Simulation summary

formula & symmetry & case & method & remark & work function [eV] & measured \\
\hline
Ca2Au2Al & C2/c & (100) surface, 19.7 Å film & DFT (r2SCAN) & - & 2.69 & - \\
Zr2NiGe2 & C2/m & (010) surface plane, 7.9 Å slab & hybrid DFT (HSE06) & - & 4.12 & - \\
HfTa2Nb2C5 & C2/m & (100) surface plane, 10.6 Å slab & hybrid DFT (HSE06) & doubtful & 3.78 & - \\
4H-metallic silver & P63/mmc & (11-20) surface plane, 8.6 Å slab & HSE03 & doubtful & 4.06 & Ag (fcc, Fm-3m): work function = 4.31 eV (thermionic) \\
NbCrGaC & P63mc & (11-20) surface plane, 6.0 Å slab & DFT (r2SCAN) & - & 3.70 & - \\
PrTiGe & P4/nmm & (100) surface, 8.0 Å film & DFT-PBEsol & - & 2.82 & - \\
Rh4Co & C2/m & (001) surface plane, 16.8 Å slab & SOGGA & - & 4.94 & - \\
Au8Ag & I4/mmm & (110) surface plane, 6.1 Å slab & DFT-PBEsol & - & 5.18 & - \\
Ta5Fe & P4/mmm & (110) surface plane, 9.0 Å slab & BEEF-vdW & - & 4.81 & - \\
Ir2RhCo3 & P3m1 & (11-20) surface plane, 5.3 Å slab & DFT (r2SCAN) & doubtful & 4.75 & - \\
Ta5Co & Cmmm & (010) surface plane, 19.9 Å slab & DFT-PBEsol & - & 4.71 & - \\
La5FeAg2 & - & (010) film, about 12 Å thick (on the ordered crystal's own axes) & HSE12s & - & 3.01 & - \\
Sc3Zn2Ga & P-3m1 & (11-20) surface plane, 4.7 Å slab & DFT (LDA) & - & 3.79 & - \\
CuSnSb & P3m1 & (11-20) surface plane, 8.1 Å slab & DFT (r2SCAN) & - & 4.45 & - \\
PdNiSn & P-62m & (10-10) surface plane, 18.4 Å slab & DFT-PBEsol & - & 4.74 & - \\
La5SiTe4 & I4/m & (100) surface plane, 10.0 Å slab & DFT (r2SCAN) & - & 2.70 & - \\